Simulation summary

B2GP-PLYP-D3(BJ)//ωB97X-D3(BJ) predicts that the gas-phase dissociative electron attachment e⁻ + BCl2(Me-amd) → BCl2⁻ + Me-amd (Me-amd: N,N'-dimethylacetamidinato) (remark: not checked against measurements) has a thermochemical threshold energy at 0 K of 4.18 eV.
r2SCAN+rVV10 predicts that an unsupported (001) nanosheet comprising 4 cationic layers of orthorhombic Pca21-Hf0.5Zr0.5O2 (polar axis c, Hf and Zr in alternate planes, 1×2 cell, with 1 × (O²⁻ added on the positive face and O²⁻ taken off on the negative face) per 53 Å² cell) (remark: not checked against measurements; it may have no barrier to the lower form; only metastable) has an effective coordination number in cation layer 1 (counted from the polarization's positive face) of 4.9, an effective coordination number in cation layer 2 (counted from the polarization's positive face) of 6.6, an effective coordination number in cation layer 3 (counted from the polarization's positive face) of 6.5 and an effective coordination number in cation layer 4 (counted from the polarization's positive face) of 5.1.
r2SCAN+rVV10//rev-vdW-DF2 predicts that Ir(C2H4)2Cp adsorbed on Ir(211) (remark: the same calculation in rev-vdW-DF2 missed its lab check on binding energies; some starts fell apart, so it may be short-lived) has a harmonic free energy of adsorption at 10 Pa (200 °C) of -2.78 eV, a harmonic free energy of adsorption at 10 Pa (300 °C) of -2.45 eV and a harmonic free energy of adsorption at 10 Pa (400 °C) of -2.12 eV.
PBEsol + Landauer transport predicts that Sn-for-Ti substitution at the (011) twin boundary of C54-TiSi2 (3.53 solute atoms per nm², with a the shortest axis and c the longest) (remark: the same calculation in r2SCAN missed its lab check on pure metals' clean boundaries; may not be converged) has a specific resistance added to the clean boundary's of 1.26 fΩ m², a specific resistance of 2.04 fΩ m², a mean electron reflection probability of 55.5 % and a Landauer conductance per area of 0.2717 ×10¹⁵ S/m².